First-principles data

crystal & functional & remark & result \\
\hline
As$_2$Te$_3$(001)/Sb$_2$S$_3$(100) junction & r2SCAN+rVV10 with HSE06 band edges & - & VBO (As$_2$Te$_3$ − Sb$_2$S$_3$) 0.96 eV; CBO (As$_2$Te$_3$ − Sb$_2$S$_3$) -0.16 eV \\
Nb(110)/Sr$_2$TiO$_4$(001) (K2NiF4 structure) & r2SCAN+rVV10 & - & interface distance d$_{int}$ 2.39 Å \\
KSmS$_2$(10$\bar{1}$4)/GaSb(110) junction & r2SCAN+rVV10 with HSE06 band edges & 4f levels left out & VBO (KSmS$_2$ − GaSb) -1.95 eV; CBO (KSmS$_2$ − GaSb) 0.53 eV \\
Cd(0001) on a Sr$_2$PdO$_3$(001) substrate & r2SCAN+rVV10 & - & shortest film–substrate distance 2.39 Å; interface dipole 1.63 eV \\